Simulation summary

Calculations on the (10-10) facet of YScAg₂Sn₂ in P3m1 (AgSn-terminated, with YSc beneath) with r²SCAN yield a mean surface energy of 1.36 J/m² and a mean tensile surface stress averaged over directions of 1.7 N/m.
With r²SCAN, we obtain for the (100) surface of half-Heusler ScPdSb in F-43m (ending in Pd over ScSb and, on the other side, ending in ScSb over Pd) a mean surface energy of 1.32 J/m² and a mean tensile surface stress averaged over directions of 1.1 N/m.